Calculated properties

When Y2GeSiO7 (space group Cm) (+2% uniaxial strain along [001], other dimensions held) is calculated with PBE, the calculated band gap is 4.49 eV.
When a two-dimensional (2D) nanosheet of Bi3Sb3SeS2Te6 (-0.8% biaxial strain in its plane) is calculated with PBEsol, the calculated direct gap E_g,dir is 0.995 eV.